ZrGe<sub>3</sub>O<sub>8</sub> in Immm, #71, Hf<sub>Ge</sub> (site 2 of 2), sublattice concentration 1/6 | r2SCAN (remark: doubtful) | substitution energy -5.80 eV
W<sub>2</sub>Mo<sub>2</sub>S<sub>7</sub>Te in P3m1, #156, N<sub>S</sub> (site 5 of 7), sublattice concentration 1/21 | r2SCAN (remark: doubtful: it includes the strain energy of another functional's geometry) | substitution energy 1.64 eV
HfOs<sub>2</sub> in P6<sub>3</sub>/mmc, #194, Ti<sub>Hf</sub>, sublattice concentration 1/12 | PW91 (remark: doubtful: it includes the strain energy of another functional's geometry) | substitution energy 0.57 eV
In<sub>3</sub>P<sub>2</sub>Sb in P3m1, #156, Te<sub>Sb</sub>, +2% equibiaxial strain in (0001) ∥ cubic {111}, replacing 1 in every 4 | PBEsol (remark: doubtful) | substitution energy -0.22 eV
Ga<sub>2</sub>AlSb<sub>3</sub> in P3m1, #156, Hg<sub>Al</sub> (site 1 of 2), sublattice concentration 1/6 | PET-OMAD-S (machine-learned potential) | substitution energy 0.81 eV
NaCrS<sub>2</sub> in R-3m, #166, Cl<sub>S</sub>, -3% (0001) epitaxial strain, dopant fraction 1/14 | r2SCAN+rVV10 (remark: doubtful: it includes the strain energy of another functional's geometry) | substitution energy 0.52 eV
RuCuAl<sub>3</sub> in I4mm, #107, Pb<sub>Al</sub> (next to 2 Al, 4 Cu and 4 Ru), sublattice concentration 1/15 | PBEsol (remark: doubtful: it includes the strain energy of another functional's geometry) | substitution energy 2.58 eV
HfZrSnSe<sub>6</sub> in P3m1, #156, Te<sub>Se</sub> (site 6 of 6), sublattice concentration 1/24 | PET-OMat-S+D3(BJ) (machine-learned potential) | substitution energy 0.79 eV
TaSn2S5Se in P3m1, I substituting for S (site 4 of 5), 1 in 20 | SevenNet-l3i5 (machine-learned potential) (remark: doubtful: it includes the strain energy of another functional's geometry) | substitution energy -0.16 eV
NiSi<sub>2</sub> in Immm, #71, As<sub>Si</sub>, +2% (110) epitaxial strain, dopant fraction 1/16 | LDA (remark: doubtful: it includes the strain energy of another functional's geometry) | substitution energy 0.67 eV
hcp Au, In<sub>Au</sub>, sublattice concentration 1/36 | PBEsol | substitution energy -0.86 eV
ordered Hf<sub>0.4</sub>Zr<sub>0.6</sub>S<sub>2</sub>, Se<sub>S</sub> (site 2 of 5) in a sheet, sublattice concentration 1/20 | PET-OMat-S (machine-learned potential) | substitution energy 0.33 eV
NbWMo<sub>2</sub>Se<sub>8</sub> in Pmm2, #25, As<sub>Se</sub> (site 1 of 4), sublattice concentration 1/16 | r2SCAN (remark: doubtful: it includes the strain energy of another functional's geometry) | substitution energy 1.67 eV
InAl<sub>4</sub>As<sub>4</sub>Sb in Imm2, #44, Ga<sub>Al</sub> (site 2 of 4), sublattice concentration 1/12 | TPSS (remark: doubtful: it includes the strain energy of another functional's geometry) | substitution energy 0.17 eV
TiSiO4 in Cmmm, Ta substituting for Ti, 1 in 4 | LDA | substitution energy 0.82 eV
AlB<sub>5</sub>N<sub>6</sub> in Cm, #8, Se<sub>N</sub> (site 2 of 6), sublattice concentration 1/18 | SevenNet-0 (machine-learned potential) (remark: doubtful: it includes the strain energy of another functional's geometry) | substitution energy 3.97 eV
MnS in R-3m, Fe substituting for Mn, 1 in 14 | PBE | substitution energy 1.03 eV
LaHg in P4/mmm, Al substituting for Hg, under +3% of biaxial strain in the (001) plane, 1 in 16 | PBEsol | substitution energy 0.51 eV
HfSiO4 in P21, B substituting for Si (site 1 of 2), 1 in 4 | r2SCAN (remark: doubtful: it includes the strain energy of another functional's geometry) | substitution energy 4.60 eV
ordered Hf<sub>0.25</sub>Zr<sub>0.75</sub>N in P-1, #2, Se<sub>N</sub> (site 5 of 5), sublattice concentration 1/16 | PBEsol | substitution energy 4.35 eV
HfTiC2 in R-3m, B substituting for C, 1 in 14 | PBE | substitution energy 1.13 eV
TaMoS<sub>2</sub>Te<sub>2</sub> in P-6m2, #187, Ga<sub>Mo</sub>, sublattice concentration 1/4 | PBEsol (remark: doubtful: it includes the strain energy of another functional's geometry) | substitution energy 3.25 eV
ordered AlP<sub>0.75</sub>As<sub>0.25</sub> in P-4m2, #115, C<sub>P</sub> (site 2 of 2), +1.5% (001) epitaxial strain, dopant fraction 1/12 | MACE-MPA-0 (machine-learned potential) | substitution energy 2.04 eV
LaLuF<sub>6</sub> in P2/m, #10, Hf<sub>La</sub>, sublattice concentration 1/4 | r2SCAN+rVV10 (remark: doubtful: it includes the strain energy of another functional's geometry) | substitution energy 3.54 eV